Computed values

Calculations on orthorhombic gadolinium indate (GdInO3) (Pnma) with r²SCAN yield a modulus of rigidity of 64 GPa and a Young's modulus of elasticity of 170 GPa.